According to r²SCAN, a Pb substitutional on In (Pb_In) (next to 1 S and 3 Se) in a sheet of In2SSe2 (12.5% Pb doping) (remark: doubtful: the moment doesn't fit the electron count, so bands are partly filled on this k-mesh) has a total spin magnetic moment of the cell of 0.555 μB and a maximum local spin moment of 0.081 μB.
According to r2SCAN+rVV10, a Bi substitutional on Te (Bi_Te) (site 1 of 2) in W4S3Se3Te2 (P3m1, no. 156) (1 out of 6) (remark: doubtful: the moment doesn't fit the electron count, so bands are partly filled on this k-mesh) has a total spin magnetic moment of the cell of 0.586 μB and a maximum local spin moment of 0.121 μB.
At the HSE06 level, neutral Al on the Sb site (Al_Sb) in Al4PAs2Sb (R3m, no. 160) (32-atom simulation cell) (remark: doubtful) shows a total spin magnetic moment of the cell of 0.500 μB and a maximum local spin moment of 0.048 μB.
At the PBE+U level, a Fe substitutional on Zn (Fe_Zn) in MgCdZn2O4 (Amm2, no. 38) (25% Fe doping) shows a total spin magnetic moment of the cell of 4.068 μB and a maximum local spin moment of 3.614 μB.
According to HSEsol, an Au substitutional on Mg (Au_Mg) in MgLu2S4 (I41/amd, no. 141) (1 out of 4) (remark: doubtful) has a total spin magnetic moment of the cell of 1 μB.
At the PBE level, a Te substitutional on P (Te_P) (site 2 of 3) in ordered AlP0.75As0.25 (R3m, no. 160) (1 out of 12) (remark: doubtful: the moment doesn't fit the electron count, so bands are partly filled on this k-mesh) shows a total spin magnetic moment of the cell of 0.629 μB and a maximum local spin moment of 0.010 μB.
At the PBE+D3 level, neutral I on the Hg site (I_Hg) in ordered Mg0.5Hg0.5I2 (P21/m, no. 11) (24-atom simulation cell) (remark: doubtful) shows a total spin magnetic moment of the cell of 0.997 μB.
At the r²SCAN level, a neutral Sb vacancy defect (v_Sb) (next to 1 Al and 3 In) in ordered In0.5Al0.5Sb (R3m, no. 160) (28-atom simulation cell) (remark: doubtful) shows a total spin magnetic moment of the cell of 0.250 μB and a maximum local spin moment of 0.019 μB.